When Bi2Sb2S3 (R-3m) is calculated with vdW-DF-C09, the ΔH_f is -0.40 eV/atom.
When LuPd5Al2 (I4/mmm) is calculated with SevenNet-0 (machine-learned potential), the ΔH_f is -0.98 eV/atom.